CuPt-ordered In₀.₅Ga₀.₅As [R3m], Cd_Ga, 1 in 7 by DFT (PBEsol) => substitution energy 0.82 eV
ordered In₁.₅Ga₀.₅O₃ [R3], Cd_Ga, 1 in 4 by DFT (PBEsol) (remark: doubtful: it includes the strain energy of another functional's geometry) => substitution energy 3.87 eV